Simulation summary

- MgO(100) (clean surface), F atom (in FN; bonded to N, and to Mg of the surface) of reacted NF3 (split into FN (on Mg and O) and 2 × F (on Mg)), areal coverage of 0.71 per square nanometer: r2SCAN+rVV10 (remark: other products may be lower) bond length F-N 1.57 Å, bond length F-Mg (to the surface) 2.06 Å, height above the adsorbate-free surface's top heavy atom 2.0 Å
- bare In0.5Ga0.5As(110), F atom (in F2N; bonded to N; one of 2 alike) of reacted NF3 (split into F2N (on As) and F (on Ga and In)), coverage 0.69 per nm²: r2SCAN+rVV10 (remark: the alloy is an ordered stand-in; other products may be lower) bond length F-N 1.41 Å, height above the adsorbate-free surface's top heavy atom 3.0 Å